DFT (PBEsol) gives Y<sub>4</sub>AsSe<sub>3</sub> [Pm-3m, cubic] an electronic density of states near the Fermi level (within about 0.4 eV) of 0.433 states/eV per atom.
optB88-vdW gives the (11-20) surface of HfZr2TiN4 [P-6m2] (4.6 Å film) an electronic density of states near the Fermi level (within about 0.2 eV) of 0.667 states/eV per atom.
r2SCAN meta-GGA gives the (0 0 1) facet of In<sub>3</sub>Mg<sub>8</sub> [C2/m, monoclinic] (11.1 Å thin film) a WF of 3.4 eV.
DFT (PBEsol) predicts that the (0 1 0) facet of CoFe<sub>3</sub>Mn [Cmmm, orthorhombic] (9.9 Å thin film) has a surface formation energy of 2.7 J m⁻².